First-principles data

The reaction H(g) → H(surface) on 1L-MoS<sub>2</sub> after adsorption of 8.6 H/nm² (in-plane supercell area: 1.40 nm2) was studied in RPBE//r2SCAN+rVV10 (remark: not checked against measurements; a rebuilt layer, which a real surface needn't reach), where its average reaction energy from zero to this coverage equals -1.30 eV. Within HSE06//r2SCAN+rVV10, the reaction Br(g) → Br(surface) on initially bare Si0.5Ge0.5(100), with buckled dimers (p(2×2)), after adsorbing 4.9 Br per nm² (1.23 nm² cell) (remark: r2SCAN+rVV10 missed its lab check on metals; one random arrangement of the alloy) is found to have an average reaction energy from zero to this coverage of -3.15 eV. The reaction NH2(surface) + HF(g) → F(surface) + NH3(g) on AlN(0001), with NH2 on three in four of the top Al atoms and NH3 on the rest, after replacing 1.0 NH2 per nm² by F (1.00 nm² cell) was studied in HSE06//r2SCAN+rVV10 (remark: not checked against measurements; the polar slab has an unscreened field), where its average reaction energy from zero to this coverage equals -1.76 eV. Within RPBE//r2SCAN+rVV10, the reaction HCl(g) → HCl(surface, split or whole) on Si(110), with one H on each top Si atom, after adsorbing 0.8 HCl per nm² (1.25 nm² cell) (remark: r2SCAN+rVV10 missed its lab check on metals; a rebuilt layer, which a real surface needn't reach) is found to have an average reaction energy from zero to this coverage of -0.01 eV.